First-principles data

- reduced-density amorphous InGaZnO₄ (ρ = 5.24 g cm⁻³), Ga atom (with a share of the trapped electrons; neighbours O at 1.84, 1.86 and 2.02 Å; nearest metal In at 2.64 Å; 1.48 Å from the defect) at an O vacancy (charge 0; the missing O was bonded to 1 In, 1 Ga and 2 Zn; nearest metals Ga at 1.5 Å, In at 1.9 Å, Zn at 2.4 Å, Zn at 2.5 Å and Zn at 3.6 Å): r²SCAN (remark: a learned potential made the glass) n_s(defect) − n_s(no defect) within the same atom's sphere 0.07